Q: What does r2SCAN give for SnGe7 (I-42m)?
A: The volume is 19.9 Å^3/atom.